rev-vdW-DF2 predicts that the band of the O-H stretch of OH bonded to Hf and Si (one mode per cell) at the reacting site before the step O-HfCl2(OH)* + H2O → O-HfCl(OH)2* + HCl (earlier: HfCl4 binds at O-H and loses Cl as HCl, then H2O replaces the grafted group's Cl with OH, releasing HCl) on α-cristobalite SiO2(101) surface with 4.9 single silanol groups per nm² (cell area 1.6 nm²) (remark: such values missed their lab check in r2SCAN+rVV10) has a harmonic wavenumber of 3584 cm-1.
DFT (r2SCAN) gives interstitial H next to interstitial O in monoclinic HfO2 in P21/c (net spin 1 μB at charge -2 and 0 μB at charge -3, in a metastable form at charge -3) (remark: one charge is never the lowest (negative U); the pair isn't bound at some charges; one vibration describes it poorly; from an extrapolated curve; such values missed their lab check) a Huang Rhys factor (charge -3, from the geometry of charge -2) of 100.
LAK on r²SCAN geometries gives an O atom (bonded to 1 In and 2 Ga; 2.92 Å from the defect) at interstitial H (charge -1; as a hydroxyl; nearest metals Ga at 2.3 Å, Zn at 2.6 Å, In at 2.7 Å, Ga at 2.7 Å and Ga at 3.0 Å) in amorphous In-Ga-Zn oxide (In:Ga:Zn = 3:2:1) (remark: such values missed their lab check; a learned potential made the glass; it may ionize in a larger cell; metals trap two of the electrons, and in HSE06 such forms are almost never as stable as charge +1) a quadrupole coupling C_Q of ¹⁷O of 4.74 MHz.
r²SCAN + transition-state theory predicts that the V_O-2H complex in a-InGaO with In:Ga = 1:1 (site mean) (remark: a learned potential made the glass; not checked against measurements; leaves out hops that are too fast for the theory, which lowers the mean) has a log10 of the lowest-barrier hop's rate per second (charge 0, H moves among the metals, at 100 °C) of -2.8, a log10 of the lowest-barrier hop's rate per second (charge 0, H moves among the metals, at 250 °C) of 1.7 and a log10 of the lowest-barrier hop's rate per second (charge 0, H moves among the metals, at 400 °C) of 4.2.
transition-state theory with Eckart tunneling on PBE0-D3(BJ)//ωB97X-D3(BJ) predicts that the gas-phase protolysis TiCpCl3 + HI → TiCl3I + CpH (remark: the same calculation in ωB97M-V missed its lab check on rates) has a log10 of the rate constant in cm³ molecule⁻¹ s⁻¹ (100 °C, high-pressure limit) of -34.0, a log10 of the rate constant in cm³ molecule⁻¹ s⁻¹ (200 °C, high-pressure limit) of -30.0, a log10 of the rate constant in cm³ molecule⁻¹ s⁻¹ (300 °C, high-pressure limit) of -27.3 and a log10 of the rate constant in cm³ molecule⁻¹ s⁻¹ (400 °C, high-pressure limit) of -25.4.
PBEsol on r²SCAN+rVV10 geometries gives the short-circuited Au(111)/Pca2_1-HfO2(001)/Au(111) heterostructure (film: 8 cation layers, single domain, electrodes: FCC Au strained to film, interfaces: abrupt, polarization reference: cubic fluorite) (remark: the same calculation in r2SCAN+rVV10 missed its lab check; an electrode reconstructed; includes any change in the interface's bonding) a change in the electron barrier on polarization switching (pointing away from the electrode minus toward it) of -0.12 eV.
RPBE predicts that a Ge dangling bond (backed by three O) near the interface of GeO2 on Ge(001) (3.7 Å into the amorphous GeO2 from interface 2, total charge 0, reaction: Ge-H + HCl → Ge-Cl + H2) (remark: one path at one site in one model; an end point may not be fully relaxed; not checked against measurements) has an energy of the transition state relative to the neutral passivated site alone and HCl in the gas of 2.86 eV, an energy of the final state relative to the neutral passivated site alone and HCl in the gas of 1.20 eV and a reaction energy from separated reactants to separated products of 0.62 eV.
DD-RSH-CAM gives a vanadium substitutional on aluminum in CuAu-I Ga0.5Al0.5As (chemically ordered alloy) a distance from the V atom to its nearest neighbour, As (charge 0) of 2.48 Å, a displacement of the V atom from the lattice site (charge 0) of 0.02 Å, a distance from the V atom to its nearest neighbour, As (charge -1) of 2.53 Å and a displacement of the V atom from the lattice site (charge -1) of 0.15 Å.
DFT (PBEsol) gives Ca at the coincidence interface of Mo(001) with TiN(001) (one solute atom per 0.79 nm², matched at 8:9 surface cells, rotated by 45°, TiN strained by -0.7% and -0.7%) (remark: not checked against measurements; an idealized interface, with no sites tried inside the TiN) a segregation energy from a substitutional site in bulk Mo (negative if bound) (most stable site) of -2.31 eV.
r²SCAN ΔSCF on r²SCAN+rVV10 geometries predicts that a surface Mo atom (bonded to O and 10 Mo, and to Cl of the adsorbate; 1.1 Å below the adsorbate-free surface's top heavy atom; one of 2 alike) beside the adsorbed product of the step MoO2Cl2 → MoO2Cl* + Cl* on Mo(110)-(2×1) with 0.5 ML of O in threefold hollow sites (θ = 0.89 nm⁻²) (remark: its lab check passed, but had no case like this; the product may have lower forms) has a core-level Mo 3d5/2 binding energy (from the Fermi level, calibrated to one measured line) of 228.09 eV, a core-level Mo 3d5/2 binding-energy shift (relative to the substrate's own line) of 0.19 eV, an initial-state part of the Mo 3d5/2 shift (relative to the substrate's own line) of 0.34 eV and a final-state (screening) part of the Mo 3d5/2 shift (relative to the substrate's own line) of -0.15 eV.
PBE0-D3(BJ)/SMD//B3LYP-D4 gives the aqueous cleavage of the Si-O bond of Si(OH)2-O in the ring Si(OH)2O(SiH2O)4 (a cluster model of SiO2) by water (helped by NH3) (3 further explicit waters, etchant at 1 mol/L, associative path) (remark: this method missed its lab check; the change with temperature is unreliable) a log10 of the Eyring rate per bond in s⁻¹ (80 °C, 1 mol/L of etchant) of 2.7.
a mean-field microkinetic model on optB88-vdW//rev-vdW-DF2 (worse than guessing on published processes) predicts that thermal ALD of Cu on Cu(111) from Cu(P(CH3)3)(acac), then chd (doses: 10 Pa for 2 s then 100 Pa for 10 s, with 5 s purges, acac: acetylacetonate, chd: 1,3-cyclohexadiene) (remark: this model missed its lab check; the model has no sink for the precursor's carbon, so any that stays limits growth; unlimited, CVD-like growth from an endless supply of gas) has a net Cu growth per cycle (100 °C) of 58000 atoms/nm², a net Cu growth per cycle (200 °C) of 20000 atoms/nm² and a net Cu growth per cycle (300 °C) of 420 atoms/nm².
PBE0-D3(BJ) on r²SCAN+rVV10 geometries gives the reaction B-N + HCl → B-Cl + H-N of one molecule with one B-N bond in amorphous sp²-BN (single typical site: bond length 1.44 Å, B under attack with 3 N neighbors, departing N with 3 B neighbors and angles to the bond of 110° and 119°) (remark: the same calculation in r2SCAN+rVV10 missed its lab check on reaction energies; the glass is a bond-switching model) a reaction energy (from the free gas and the empty glass, negative if favourable) of 1.02 eV.
LC-ωPBE-D3(BJ)/SMD//B3LYP-D4 gives the aqueous cleavage of the Si-Br bond of Si(SiH3)3-Br (a cluster model of silicon after a halogen's etch) by HF2⁻ (1 further explicit water, etchant at 1 mol/L, associative path) (remark: this method missed its lab check; the change with temperature is unreliable; rough, as its top isn't a saddle; with so few waters the barrier may be far off) a log10 of the Eyring rate per bond in s⁻¹ (80 °C, 1 mol/L of etchant) of 6.4.
PBEsol on rescaled r²SCAN geometries predicts that an isolated 1.67 nm thick (100) slab of Al2 Pt1 in Fm-3m (11 atomic layers thick, Al-terminated top and bottom, current in the [001] direction at 300 K) (remark: not checked against measurements) has a ballistic conductance per width (Fermi level shifted by -0.2 eV) of 17.3 G₀/nm, a ballistic conductance per width (Fermi level shifted by -0.1 eV) of 17.0 G₀/nm, a ballistic conductance per width (Fermi level shifted by +0.1 eV) of 16.9 G₀/nm and a ballistic conductance per width (Fermi level shifted by +0.2 eV) of 17.1 G₀/nm.
DD-r²SCAN predicts that interstitial N in C in Fd-3m (net spin 1 μB at charge 0 and 0 μB at charge -1) (remark: such values missed their lab check) has a relaxation energy (charge 0, from the geometry of charge -1) of 0.06 eV, a Huang Rhys factor (charge 0, from the geometry of charge -1) of 0.66, an effective phonon energy (charge 0, along the 0/-1 configuration coordinate) of 94 meV, a relaxation energy (charge -1, from the geometry of charge 0) of 0.06 eV, a Huang Rhys factor (charge -1, from the geometry of charge 0) of 0.65 and an effective phonon energy (charge -1, along the 0/-1 configuration coordinate) of 93 meV.
HSE06 on r²SCAN+rVV10 geometries predicts that aluminum- and tantalum-codoped HfO2, space group Pbcn (No. 60), cation-site fractions 6.25% Al and 6.25% Ta (Hf28Al2Ta2O64 SQS supercell, one configuration, matched to the polar phase's (001) plane at -2% biaxial strain, own lowest-energy orientation) (remark: not checked against measurements) has a highest filled level relative to the polar Pca21 film's (aligned at the anions) of -0.33 eV and a lowest empty level relative to the polar Pca21 film's (aligned at the anions) of 0.03 eV.
DFT (r2SCAN) predicts that B grain-boundary diffusion in fcc Rh along the Σ5 (310)[001] symmetric tilt boundary (remark: this method missed its lab check) has a migration barrier of the interstitial B (along [001]) of 1.12 eV and a migration barrier of the interstitial B (along [1-30]) of 0.96 eV.
rev-vdW-DF2//r²SCAN+rVV10 predicts that the etch step (*Si)(*SiF)SiF2 + H(g) → (*SiF)SiHF2 + *Si• (H• breaking the Si-Si back bond; once the site has reacted with 1 F2) on (110)-oriented silicon in which every top surface atom carries one F atom (1.25 nm² surface cell) (remark: not checked against measurements) has a reaction energy (from the separated reactants to the product) of -2.05 eV.
r²SCAN+rVV10 gives the reaction N-H* + Ti(OiPr)4 → N-Ti(OiPr)3* + iPrOH (first ligand exchange) on AlN(10-10), with one NH2 on each top Al and one H on each top N (0.93 nm² cell) (remark: this method missed its lab check on barriers) an overall barrier (largest rise from any state to a later one, desorption included) of 1.13 eV.
DFT (r2SCAN) predicts that O2 Ti1 in I4_1/amd (anatase-type lattice, tensile strain along [001] under uniaxial stress, other stresses relaxed) has a transverse strain (along [100], at 1% tensile strain) of -0.3 %, a transverse strain (along [100], at 2.5% tensile strain) of -0.7 %, a transverse strain (along [100], at 5% tensile strain) of -1.5 %, a transverse strain (along [100], at 7.5% tensile strain) of -2.3 %, a transverse strain (along [100], at 10% tensile strain) of -3.0 % and a transverse strain (along [100], at 12.5% tensile strain) of -3.7 %.
hybrid DFT (HSE06) predicts that an As–As bonded As dangling bond with two further Ga back-bonds, close to the Al2O3-on-As-terminated GaAs(001) interface (1.2 Å into the GaAs from interface 1, the upper As-terminated (001) face of GaAs against Al2O3, total charge 0, reaction: As• + H2O → As-OH + H) (remark: one path at one site in one model; the released atom ends up bonded, not free; not checked against measurements) has a forward barrier of 0.99 eV, a reverse barrier of 1.03 eV and a reaction energy (final less initial state) of -0.04 eV.
DFT (r2SCAN) predicts that a Zn atom (bonded to 4 O; 3.77 Å from the defect) at an O vacancy (charge +2; the missing O was bonded to 2 In and 2 Zn; nearest metals In at 2.3 Å, In at 2.6 Å, Zn at 2.7 Å, Zn at 3.0 Å and Zn at 3.1 Å) in amorphous InGaZnO_x (In/Ga/Zn molar ratio 2/1/3) (remark: such values missed their lab check; a learned potential made the glass) has a quadrupole coupling C_Q of ⁶⁷Zn of -14.8 MHz and a field-gradient asymmetry η of 0.44.
PBEsol on r²SCAN geometries gives Mg migration by the vacancy mechanism in MoP in P-6m2 (on Mo's site, paired with a vacancy of Mo) (remark: not checked against measurements; a structure wasn't relaxed in its final electronic state; a saddle isn't fully relaxed; activation energies built on it missed their lab check) a migration barrier (within the (001) plane) of 4.08 eV, a upper bound on the migration barrier (in all three dimensions) of 5.74 eV and a top of the highest hop in which the guest moves (above the lowest guest-vacancy pair) of 1.04 eV.
HSE06 (relaxed in HSE06) gives a single Cl-for-O substitution in an amorphous oxide with cation composition In:Ga:Zn = 4:2:3 (site mean) (remark: a learned potential made the glass; not checked against measurements; some of the neutral vacancies are shallow in r2SCAN, and may ionise in a larger cell) a Fermi level, counted upwards from the conduction band minimum, at which the ion takes two electrons and parts into a neutral O vacancy and a distant ion (charge +1) of 0.49 eV.
r²SCAN-D4/SMD//B3LYP-D4 with no outer waters gives the aqueous conversion of [Mo(HPO4)(H2O)5]⁺ (octahedral, quartet, ligand bound by 1 phosphoryl O, protonated at phosphoryl O) to [Mo(H2PO4)(OH)(H2O)4]⁺ (octahedral, quartet, ligand bound by 1 phosphoryl O, protonated at phosphoryl O ×2) (balanced by liquid water; ligand, in any protonation state: phosphate) (remark: not checked against measurements) a standard Gibbs energy change at 25 °C of -0.9 kJ/mol.
ωB97M-V//ωB97X-D3(BJ) gives the gas-phase ligand exchange SnCl2 + In(CH3)3 → Sn(CH3)Cl + In(CH3)2Cl (remark: not checked against measurements) a reaction enthalpy at 298 K of -6.3 kJ/mol, a Gibbs energy of reaction at 100 °C and 1 bar of -5.6 kJ/mol, a Gibbs energy of reaction at 200 °C and 1 bar of -5.6 kJ/mol, a Gibbs energy of reaction at 300 °C and 1 bar of -5.6 kJ/mol and a Gibbs energy of reaction at 400 °C and 1 bar of -5.6 kJ/mol.
ωB97M-V//r²SCAN+rVV10 predicts that the reaction Sn* + 4 F* + 3 SiI4(g) → Sn vacancy + SnFI3(g) + 3 SiFI3(g) at a top Sn atom (originally bonded to 6 F) on SnF4(001) surface (1.65 nm² surface cell) (remark: r2SCAN+rVV10 missed its lab check on which materials etch) has an overall reaction energy per atom removed of 0.57 eV.
r²SCAN+rVV10 gives the etch step (*Ge)GeH2F + HCl(g) → *GeH + GeH2ClF(g) (HCl breaking the last Ge-Ge back bond) on Ge(111), with one H on each top Ge atom (1.25 nm² cell) (remark: its k-points omit Γ, so the gap may be too wide) a lowest unoccupied level of the slab (after the step, with any gaseous product gone, relative to vacuum) of -3.20 eV.
hybrid DFT (HSE06) predicts that a niobium substitutional on zinc in O1 Zn1 (most stable geometry for each charge state) (remark: not checked against measurements) has a change in formation energy at a hydrostatic volume change of -1.5% (charge +3, Fermi level at the valence band top) of 255 meV, a change in formation energy at a hydrostatic volume change of +1.5% (charge +3, Fermi level at the valence band top) of -255 meV, a change in formation energy at -2% biaxial strain in the (001) plane (charge +3, Fermi level at the valence band top) of 521 meV, a change in formation energy at +2% biaxial strain in the (001) plane (charge +3, Fermi level at the valence band top) of -556 meV, a change in formation energy at -1% strain under uniaxial stress along [100] (charge +3, Fermi level at the valence band top) of 126 meV and a change in formation energy at +1% strain under uniaxial stress along [100] (charge +3, Fermi level at the valence band top) of -29 meV.
r²SCAN + Landauer transport gives a symmetric Σ5 [001] tilt grain boundary on the (210) plane of CsCl-type RuAl containing W in place of Ru (solute coverage 0.84 atoms/nm²) (remark: this method missed its lab check on pure metals' clean boundaries; may not be converged) a specific resistance added to the clean boundary's of 0.24 fΩ m², a specific resistance of 2.05 fΩ m², a mean electron reflection probability of 73.2 % and a Landauer conductance per area of 0.3578 ×10¹⁵ S/m².
hybrid DFT (HSE06) gives interstitial H near the interface of HfO2/SiO2 on Si0.75Ge0.25(001) strained to Si (0.3 Å into the amorphous SiO2 from interface 4, the lower (001) face of Si0.75Ge0.25 against SiO2, bonded to 1 O at charge +1, bonded to 1 Si at charge -1, Fermi level at the VBM of Si0.75Ge0.25, against H2 molecules) (remark: one site in one model; not converged with the cell's size; its depth differs with its charge; not checked against measurements) a formation energy (charge -1) of 0.52 eV.